DFT results

With RPBE//r2SCAN+rVV10, we obtain for the reaction Cl* + H* → HCl(g) (recombinative desorption) at the two atoms of one dimer (Si-Cl and Si-H) on chlorine-passivated (2×1) reconstruction of the silicon (001) surface, outside the reaction site (surface cell area 2.36 nm²) (remark: r2SCAN+rVV10 missed its lab check on barriers; the saddle may be that of another motion) an activation barrier of 2.36 eV, a reverse barrier (from the adsorbed products) of 0.10 eV and an overall barrier (largest rise from any state to a later one, desorption included) of 2.37 eV.
With rev-vdW-DF2//r2SCAN+rVV10, we obtain for the reaction Mo(NtBu)2(NMe2)2 → Mo(NtBu)2(NMe2)* + NMe2* (Mo(NtBu)2(NMe2)2 = bis(tert-butylimido)bis(dimethylamido)molybdenum) on bare (110) face of molybdenum (1.54 nm² surface unit cell) (remark: r2SCAN+rVV10 missed its lab check on barriers) an activation barrier (from the adsorbed state) of 0.64 eV and a transition-state energy (relative to the separated reactants) of -4.02 eV.
With HSE06-D3(BJ)//r2SCAN+rVV10 with a ωB97M-V cluster correction, we obtain for the etch step (*O)3SiF + H2O(g) + H2O(g) → (*O)2SiF(OH) + *OH + H2O(g) (H2O breaking the Si-O back bond, with a second H2O as the proton's relay) on hydroxylated α-cristobalite SiO2(101) (4.9 OH/nm², single silanols) (1.63 nm² supercell) (remark: r2SCAN+rVV10 missed its lab check on barriers) an activation barrier (from the adsorbed state) of 1.48 eV, a transition-state energy (relative to the separated reactants) of 0.35 eV and a reverse barrier (from the adsorbed products) of 0.42 eV.
Calculations on the etch step CH3Cl(g) → CH3 (on 1 N) + Cl (on 1 Si) (CH3Cl breaking its C-Cl bond) on bare β-Si3N4(0001) (1.50 nm² cell) with HSE06-D3(BJ)//r2SCAN+rVV10 (remark: not checked against measurements; the surface is metastable, as it has a lower form) yield an activation barrier (from the adsorbed state) of 1.04 eV, a transition-state energy (relative to the separated reactants) of -0.15 eV and a reverse barrier of 2.62 eV.
With ωB97M-V//r2SCAN+rVV10, we obtain for the etch step CF4(g) → CF3 (on 1 O) + F (on 1 Hf) (CF4 breaking its C-F bond) on amorphous HfO2 at zero adsorbate coverage (surface unit cell of 1.19 nm²) (remark: not checked against measurements; one patch of a glass that a learned potential made) an activation barrier (from the adsorbed state) of 1.87 eV, a transition-state energy (relative to the separated reactants) of 1.39 eV, a reverse barrier of 3.54 eV and an overall barrier (largest rise from any state to a later one) of 1.87 eV.
With HSE06-D3(BJ)//r2SCAN+rVV10, we obtain for the reaction O-H* + HfCp(OMe)3 → O-Hf(C5H5)(OMe)2* + MeOH (HfCp(OMe)3 = (cyclopentadienyl)trimethoxohafnium) on native oxide of molybdenum, modeled as amorphous MoO3 with 4.1 OH per nm² (1.46 nm² surface unit cell) (remark: r2SCAN+rVV10 missed its lab check on barriers; from a constrained structure, not a true saddle; includes a rearrangement of the surface; one patch of a glass that a learned potential made) an activation barrier (from the adsorbed state) of 0.78 eV.
With rev-vdW-DF2//r2SCAN+rVV10, we obtain for the reaction Cl* + H* → HCl(g) (recombinative desorption; both atoms leave one Si atom) with both atoms from the first of two neighbouring top atoms that aren't dimerised (SiH-Cl and SiH-H) on silicon monolayer on germanium (001)-(2×1), hydrogen-passivated away from the reaction site (surface cell area 2.56 nm²) (remark: r2SCAN+rVV10 missed its lab check on barriers) an activation barrier of 2.45 eV and a reverse barrier (from the adsorbed products) of 0.46 eV.
With RPBE//r2SCAN+rVV10, we obtain for the reaction AsCl3(g) → AsCl2* + Cl* (dissociative adsorption) at two bonded surface atoms (bare Ge and bare Ge) on Ge(110) surface with all other surface sites capped by H (surface cell area 1.36 nm²) (remark: r2SCAN+rVV10 missed its lab check on barriers) an activation barrier (from the adsorbed state) of 0.09 eV, a transition-state energy (relative to the separated reactants) of 0.31 eV, a reverse barrier of 1.19 eV and an overall barrier (largest rise from any state to a later one) of 0.31 eV.
With rev-vdW-DF2//r2SCAN+rVV10, we obtain for the reaction Mo(PhEt)2 → C16H19Mo* + H* (by C-H scission; Mo(PhEt)2 = bis(ethylbenzene)molybdenum) on bare W(110) (1.13 nm² cell) (remark: r2SCAN+rVV10 missed its lab check on barriers; a lower, reacted state exists; crowded by its periodic images; the adsorbed molecule has a nearly broken bond) an activation barrier (from the adsorbed state) of 0.82 eV.
Calculations on the reaction Ru(tmm)(CO)3 → Ru(tmm)(CO)2* + CO* (Ru(tmm)(CO)3 = tricarbonyl(trimethylenemethane)ruthenium) on bare (111) face of platinum (1.07 nm² surface unit cell) with r2SCAN+rVV10 (remark: this method missed its lab check on barriers; its electronic state is in doubt; the adsorbed molecule has a nearly broken bond) yield an activation barrier (from the adsorbed state) of 0.27 eV.
Calculations on the reaction Hf(NEtMe)4 → Hf(NEtMe)3* + NEtMe* (Hf(NEtMe)4 = tetrakis(ethylmethylamido)hafnium) on pristine (100) surface of TiN (1.16 nm² surface unit cell) with RPBE//r2SCAN+rVV10 (remark: r2SCAN+rVV10 missed its lab check on barriers; crowded by its periodic images) yield an activation barrier (from the adsorbed state) of 1.25 eV and a transition-state energy (relative to the separated reactants) of 2.64 eV.
With r2SCAN+rVV10, we obtain for the reaction B2H6(g) → BH3* + BH3(g) (dissociative adsorption; one BH3 stays on the C atom) at the two atoms of one dimer (bare Si and bare C) on otherwise H-covered Si(001)-2×1 (2.36 nm² cell) (remark: this method missed its lab check on barriers; the saddle covers only part of the step) an activation barrier (from the adsorbed state) of 0.10 eV, a transition-state energy (relative to the separated reactants) of -0.14 eV and an overall barrier (largest rise from any state to a later one, desorption included) of 0.60 eV.
Calculations on the reaction O-H* + MoOCl4 → O-MoOCl3* + HCl on amorphous Si2N2O surface terminated with 1.7 NH2, 3.4 OH and 3.4 NH groups per nm² (1.18 nm² surface unit cell) with optB88-vdW//r2SCAN+rVV10 (remark: r2SCAN+rVV10 missed its lab check on barriers; its edge-sharing tetrahedra may be unusually reactive; one patch of a glass that a learned potential made; the slab has a lower form) yield an activation barrier (from the adsorbed state) of 0.42 eV and a transition-state energy (relative to the separated reactants) of -0.79 eV.
With HSE06-D3(BJ)//r2SCAN+rVV10, we obtain for the reaction N-H* + Ru(dmpd)2 → N-Ru(dmpd)* + Hdmpd (Ru(dmpd)2 = bis(2,4-dimethylpentadienyl)ruthenium) on AlN(0001) with 75% of the surface Al atoms bearing NH2 and 25% bearing NH3 (1.00 nm² surface unit cell) (remark: r2SCAN+rVV10 missed its lab check on barriers; a lower path may exist; the polar slab has an unscreened field) an activation barrier (from the adsorbed state) of 2.92 eV and a transition-state energy (relative to the separated reactants) of 2.19 eV.
Calculations on the reaction SiH2Cl2(g) → SiHCl2* + H* (dissociative adsorption; SiHCl2 goes to the Sn atom and H to the Ge atom) at neighbouring atoms of two dimers in one row (bare Ge and bare Sn) on clean Ge(001)-(2×1) (surface cell area 2.56 nm²) with rev-vdW-DF2//r2SCAN+rVV10 (remark: r2SCAN+rVV10 missed its lab check on barriers) yield an activation barrier (from the adsorbed state) of 0.58 eV, a transition-state energy (relative to the separated reactants) of 0.24 eV, a reverse barrier of 0.98 eV and an overall barrier (largest rise from any state to a later one) of 0.58 eV.